First-principles data

Task: estimate the r2SCAN result for Ba3In5Pd6 [Immm].
Answer: average net Bader charge per Ba atom 1.21 e, average net Bader charge per Pd atom -0.69 e and average net Bader charge per In atom 0.11 e

Q: What does r2SCAN give for Si2Ti2V [P4/mbm]?
A: The average net Bader charge per Ti atom is 1.23 e, the average net Bader charge per V atom is 0.55 e and the average net Bader charge per Si atom is -1.51 e.

Q: What does r2SCAN give for CuAg6Au12 [R-3]?
A: The average net Bader charge per Cu atom is 0.31 e, the average net Bader charge per Ag atom is 0.18 e and the average net Bader charge per Au atom is -0.12 e.

Task: estimate the r2SCAN result for Al3Ir2Mg2 [C2/m].
Answer: average net Bader charge per Mg atom 1.59 e, average net Bader charge per Ir atom -4.06 e and average net Bader charge per Al atom 1.64 e

Q: What does r2SCAN give for In [I41/acd]?
A: The average net Bader charge per In atom is 0.00 e.

Q: What does r2SCAN+U give for AcCu2F8Pb [I-4]?
A: The average net Bader charge per Pb atom is 1.64 e, the average net Bader charge per Cu atom is 1.12 e, the average net Bader charge per Ac atom is 2.50 e and the average net Bader charge per F atom is -0.80 e.

Task: estimate the r2SCAN result for Mg4Ag2Ga3 [C2/m].
Answer: average net Bader charge per Mg atom 1.53 e, average net Bader charge per Ag atom -1.33 e and average net Bader charge per Ga atom -1.16 e

Task: estimate the r2SCAN result for NaPdH3 [Pm-3m].
Answer: average net Bader charge per Na atom 0.85 e, average net Bader charge per Pd atom -0.03 e and average net Bader charge per H atom -0.27 e

Task: estimate the r2SCAN result for CaCu8In3 [R3m].
Answer: average net Bader charge per Ca atom 1.31 e, average net Bader charge per Cu atom -0.26 e and average net Bader charge per In atom 0.26 e

Task: estimate the r2SCAN+U result for AgFeO8Se2 [C2/m].
Answer: average net Bader charge per Ag atom 0.80 e, average net Bader charge per Fe atom 2.04 e, average net Bader charge per Se atom 2.98 e and average net Bader charge per O atom -1.10 e

Q: What does r2SCAN give for Zr3CN2 [P-3m1]?
A: The average net Bader charge per Zr atom is 2.01 e, the average net Bader charge per C atom is -2.16 e and the average net Bader charge per N atom is -1.94 e.

Q: What does r2SCAN give for Dy2HoNa3S6 [C2/m]?
A: The average net Bader charge per Na atom is 0.87 e, the average net Bader charge per Dy atom is 1.96 e, the average net Bader charge per Ho atom is 1.97 e and the average net Bader charge per S atom is -1.42 e.